Calculated properties

r2SCAN predicts that LaZr<sub>3</sub>N<sub>5</sub> [No. 8] has a volume of 14.3 Å³/atom.